an As dangling bond (backed by one As, one Ga and one In) with added O near the interface of Al2O3 on As-terminated In0.5Ga0.5As(001), 0.9 Å into the In0.5Ga0.5As from interface 1, the upper As-terminated (001) face of In0.5Ga0.5As against Al2O3 / TASK (remark: one site in one model; a metastable level in HSE06; a lower structure may be missing; the passivant doesn't stay bonded at the defect; the defect moves or rebonds away from this site; the same calculation in HSE06 missed its lab check) / (-2/-3) charge transition level above the VBM of In$_{0.5}$Ga$_{0.5}$As 0.16 eV